compound, space group, system, method, remark, ²⁹Si A-tensor principal component of least magnitude [MHz], ²⁹Si principal hyperfine coupling constant (intermediate in magnitude) [MHz], ²⁹Si principal hyperfine coupling constant of largest magnitude [MHz]
β-Si3N4, P63/m, "Hf replacing Si, charge -1, spin 1/2, about Cs symmetry, nucleus: Si with 4 N at 1.67 to 1.77 Å, 2.95 Å from the atom with the most spin", HSE06 hybrid DFT, the isotropic part lacks core polarization, -16.4, -16.9, -18.8